orthorhombic LiH2PO3 (lithium dihydrogen phosphite) (space group Pna2_1, No. 33) / r²SCAN / total magnetic moment per atom: 0.00 μB/atom
tetragonal Ge2 Hf2 Ta1 (space group P4/mbm, No. 127) / r²SCAN / width of the photon-energy interval showing hyperbolic behaviour: 0.00 eV / chroma √(a*² + b*²): 3 / L* colour parameter: 73.3 / CIELAB a*: 0.00 / b* (yellowness/blueness): 3 / lowest plasma energy ħω_p over all polarisations: 3.48 eV
Fe2P2O7 (space group P21/c) / r2SCAN+U / site magnetic moment (max.): 3.51 μ_B / volume magnetization μ_0M: 0.00 T / lowest energy among non-FM spin configurations, referenced to FM: -2 meV per magnetic atom
HgGaSbTe (space group R3m) / Boltzmann equation in r2SCAN+rVV10 (remark: without scattering by electrons) / max/min LTC anisotropy at 300 K (DFT-r2SCAN + BTE): 1.86 / smallest eigenvalue of the κ_L tensor at 300 K (r2SCAN-BTE): 1.15 W/m·K / directionally averaged lattice thermal conductivity κ_L at 300 K from the r2SCAN phonon BTE: 1.81 W/m·K
tetragonal Al1 Nb1 Tc1 (space group P4/nmm, No. 129) / r²SCAN / E_f: -0.48 eV atom⁻¹
Sr3Ti5O12 (space group Ia-3d) / r2SCAN+U (remark: the magnetic order is undecided) / total magnetic moment per atom: 0.00 μB/atom
Hf3ZrN4 (space group P63/mmc) / r2SCAN, with independent particles / imaginary part of the film's refractive index at 248 nm: 0.88 / real part of the film's complex refractive index at 248 nm: 2.46
monoclinic Ag8 Ga1 Zn2 (space group C2/m, No. 12) / r²SCAN / density: 9.70 g/cm³ / energy relative to competing phases: 22 meV atom⁻¹ / atomisation energy per atom: 2.62 eV atom⁻¹ / density of states at the Fermi level: 0.26 per eV per atom
monoclinic Ge1 Hg1 O8 P2 (space group C2/m, No. 12), (1 0 -1) slab / r²SCAN / surface energy per unit area: 0.60 J/m^2
half-Heusler TiPdSn (space group F-43m) / r²SCAN / κ_ph,a (300 K, r2SCAN BTE): 14.53 W/m·K / phonon thermal conductivity along b at 300 K from r²SCAN Boltzmann transport calculations: 14.53 W/m·K / phonon thermal conductivity along the c axis at 300 K from r2SCAN Boltzmann transport calculations: 14.53 W/m·K / phonon mean free path at 50% cumulative lattice thermal conductivity at 300 K (BTE, r2SCAN): 95.0 nm / Tr(κ_L)/3 of the isotopically pure material at 300 K (BTE, r2SCAN functional): 15.17 W/m·K / fractional four-phonon contribution to the inverse lifetime of heat-carrying phonons at 300 K from Boltzmann transport theory at the r2SCAN level: 4.8 %
tetragonal Al6 Mo1 O16 Sr4 (space group I-4m2, No. 119) / r²SCAN / rigidity modulus: 44 GPa / tensile modulus: 113 GPa
trigonal Ba1 Se3 Y2 (space group P-3m1, No. 164) / phonons alone in r2SCAN, at 300 K / electron λ_mfp (300 K, r2SCAN, any SOC correction applied): 5.8 nm / r2SCAN electron-phonon resistivity at 300 K, SOC-corrected where applicable: 37.12 uOhm cm
Pb2ZrTiO6 (space group P4mm) / DD-r2SCANH with spin-orbit coupling / difference between the lowest direct and fundamental band gaps (E_dir − E_g) in DD-r2SCANH: 0.47 eV
CaFe2O4-type strontium yttrium oxide / r²SCAN / Debye average elastic wave velocity (v_m): 3.96 km/s / maximum sound velocity over all directions: 7.24 km/s / minimum acoustic velocity v_min over all propagation directions: 3.34 km/s / characteristic acoustic impedance of the polycrystalline material: 33.7 MRayl / Cahill–Watson–Pohl κ_L,min at T = 300 K: 1.07 W/m·K
tetragonal Ni5 Ta1 Zn2 (space group I4/mmm, No. 139) / the Boltzmann equation for a metal (on r2SCAN's electron-phonon coupling, with PBEsol's spin-orbit correction) / electron λ_mfp (300 K, r2SCAN, any SOC correction applied): 11.7 nm / r2SCAN electron-phonon resistivity at 300 K, SOC-corrected where applicable: 20.65 uOhm cm / ρ(300 K) for 8 nm × 8 nm wire (r2SCAN, SOC-corrected where applicable): 27.1 uOhm cm / electron Drude lifetime τ_D at T = 300 K from r2SCAN, with spin–orbit correction if any: 25.2 fs / resistivity anisotropy ρ_max/ρ_min: 1.80 / e-ph-limited resistivity at 300 K, minimised over current direction: 17.59 uOhm cm
orthorhombic Ba6 Pt2 Rh1 (space group Pnnm, No. 58) / r²SCAN / E_f: -0.54 eV atom⁻¹